Computed values

Crystal  Symmetry  Functional  Remark  Lowest ω_opt(Γ) (< 0 if imaginary) [cm⁻¹]
ScBi2AlO6  R3  MACE-MPA-0 (machine-learned potential)  doubtful: it relaxed to a cell whose proportions differ from the given one's by over 8%  91.40